Calculated properties

r²SCAN run on cubic La₂O₃, Ta at an interstitial site (remark: the spin is unsure; a lower state may be missing) finished: no. of unpaired electrons for defect charge -1 = 0.0, Ta site-projected magnetic moment inside the PAW augmentation sphere, defect charge +4 = 0.49 μ_B, Ta site-projected magnetic moment inside the PAW augmentation sphere, defect charge +3 = 1.01 μ_B, Ta site-projected magnetic moment inside the PAW augmentation sphere, defect charge +2 = 1.57 μ_B, Ta site-projected magnetic moment inside the PAW augmentation sphere, defect charge +1 = 1.01 μ_B, Ta site-projected magnetic moment inside the PAW augmentation sphere, defect charge 0 = 0.41 μ_B
r²SCAN run on BeO [P63mc], wurtzite structure, in tension along [2-1-10], other stresses relaxed finished: σ_true (tension, ε = 1%) = 4.01 GPa, σ_true (tension, ε = 2.5%) = 9.53 GPa, σ_true (tension, ε = 5%) = 17.6 GPa, σ_true (tension, ε = 7.5%) = 24.5 GPa, σ_true (tension, ε = 10%) = 30.3 GPa, σ_true (tension, ε = 12.5%) = 35.0 GPa
HSE run on monoclinic HfO2 [P21/c], Si on Hf's site next to interstitial H, net spin 1 μB at charge 0 and 0 μB at charge -1 (remark: one charge is never the lowest (negative U); one vibration describes it poorly; such values missed their lab check) finished: electron–phonon coupling strength (Huang–Rhys factor) in charge state 0, from the geometry of charge state -1 = 18, effective phonon frequency ħΩ for charge state 0 in the 0/-1 configuration coordinate diagram = 128 meV, electron–phonon coupling strength (Huang–Rhys factor) in charge state -1, from the geometry of charge state 0 = 48, effective phonon frequency ħΩ for charge state -1 in the 0/-1 configuration coordinate diagram = 54 meV
r²SCAN+rVV10 run on a-InGaZnO₄ surface at a coverage of 6.9 OH/nm², band of the bend of OH bonded to two Zn (mixed with the bend of OH bonded to Ga and In; the lower in wavenumber of 2 such; one mode per cell) at the reacting site after the step O-SiH2(NEt2)* + H2O → O-SiH2(OH)* + HNEt2 (earlier: SiH2(NEt2)2 binds at O-H and loses NEt2 as HNEt2), 1.2 nm² cell (remark: not checked against measurements; one small patch, and a learned potential made the glass; the product may have lower forms) finished: IR intensity per cell with the field normal to the surface = 7.3 km/mol
PBEsol on HSE06 geometries run on α-quartz SiO₂, pair made of Na at an interstitial site and a C-on-Si substitution, charge 0, spin 1/2, about C1 symmetry, nucleus: Si with 4 O at 1.60 to 1.65 Å, 2.65 Å from the atom with the most spin (remark: the isotropic part lacks core polarization) finished: ²⁹Si Fermi contact term = -20.3 MHz, ²⁹Si dipolar hyperfine coupling T (A∥ = a_iso + 2T) = -2.17 MHz
PBEsol on r²SCAN geometries run on substitutional Na on the Ni site in amorphous Ni₅₀Zr₅₀, mean over sites (remark: not checked against measurements; a learned potential made the glass; only 1 site gave a value; sites were chosen for an easy hop of the host's atom) finished: dopant–vacancy pair binding energy, adjacent Ni vacancy, positive if attractive = 0.16 eV, migration barrier into a neighboring Ni vacancy = 0.13 eV
LAK on r²SCAN geometries run on amorphous In-Ga-Zn-O (In:Ga:Zn = 10:1:1), Ga atom (bonded to 4 O; 2.77 Å from the defect) at an O vacancy holding one H (charge +1; as H on metal; the missing O was bonded to 2 Ga and 1 Zn; nearest metals Ga at 1.8 Å, Zn at 1.9 Å, Ga at 2.8 Å, Ga at 3.2 Å and In at 3.5 Å) (remark: such values missed their lab check; a learned potential made the glass; the sign means little, as η is near 1) finished: ⁷¹Ga QCC (C_Q) = 17.6 MHz
r²SCAN with HSE06 band edges run on HfZrO4 [Cmmm], Gd on Zr's site (remark: this method missed its lab check) finished: highest stable defect charge state = 1 e
PBEsol (partly with r²SCAN force constants) + T-matrix and Boltzmann transport run on rutile GeO₂, H at an interstitial site, charge +1, no free-carrier scattering, 1e20 defects/cm³, averaged over directions (remark: the same calculation in r2SCAN missed its lab check on dopants that give free carriers; the defect's scattering is probably a little low) finished: LTC at 300 K with the defect modelled as massless and altering only the interatomic force constants = 41.2 W/(m·K)
r²SCAN run on BAs [No. 216], under a constant hydrostatic tension of 2 GPa finished: a = 4.810 Å; vs experiment: BAs (cubic, F-43m) at ambient pressure: a = 4.777 Å (298 K)
r²SCAN run on NbAl₃ [No. 139], Zn diffusing by the vacancy mechanism, on Al's site, paired with a vacancy of Al (remark: not checked against measurements; activation energies built on it missed their lab check) finished: activation energy for migration within the (001) plane = 1.22 eV, E_m (3D), upper bound = 1.37 eV, highest saddle-point energy for solute jumps, relative to the most stable solute–vacancy pair = 1.22 eV
PBEsol on rescaled r²SCAN geometries run on Al3Sc [Pm-3m], free-standing 0.47 nm thick (111) film, 2 atomic layers, 300 K, current along [1-21] (remark: not checked against measurements) finished: conductance per unit width in the ballistic limit (Fermi energy shifted by +0.2 eV) = 5.07 G₀/nm
RPBE run on Ge [No. 227], ordered alloy formed by replacing 1 out of every 16 Ge atoms with Be, neutral Ge15Be cell of symmetry F-43m, in shear on (111) along [11-2], other stresses relaxed finished: shear stress (true) at 1.4% applied shear strain = 0.41 GPa, shear stress (true) at 3.5% applied shear strain = 0.98 GPa, shear stress (true) at 7% applied shear strain = 1.78 GPa, shear stress (true) at 10.5% applied shear strain = 2.55 GPa, shear stress (true) at 14% applied shear strain = 3.27 GPa, shear stress (true) at 17.5% applied shear strain = 3.94 GPa
HSE06 + transition-state theory with a kT/h prefactor run on a Ga dangling bond (backed by three N) near the interface of Al2O3 on Al0.25Ga0.75N(0001), 0.9 Å into the Al0.25Ga0.75N from interface 1, the Ga face, (0001), of Al0.25Ga0.75N against Al2O3, total charge 0, reaction: among the atoms of Ga-F + H2O, a step that breaks Ga-F, O-Al, Al-F and O-H and forms O-H, Al-O and Al-F (remark: one path at one site in one model; a more direct path may be much lower; the reactants have a lower arrangement; not checked against measurements) finished: log10 of the ZPE-corrected forward rate constant in s⁻¹ at 125 °C = 2.8, log10 of the ZPE-corrected forward rate constant in s⁻¹ at 400 °C = 7.2
r²SCAN with HSE06 band edges run on zincblende GeSi, Pt-on-Ge substitution (remark: unreliable, as a larger cell changes the relaxation energy greatly) finished: lattice relaxation energy for hole capture by the -1 charge state = 0.13 eV
TASK run on a Si vacancy near the interface of HfSiO4 on Si(001), 0.4 Å into the Si from interface 1, the upper (001) face of Si against HfSiO4, at a site bonded to 2 O + 2 Si (remark: one site in one model; includes a wider rearrangement of the stack; not converged with the cell's size; the same calculation in HSE06 missed its lab check) finished: effective correlation energy U for defect charge q = -1 = -0.41 eV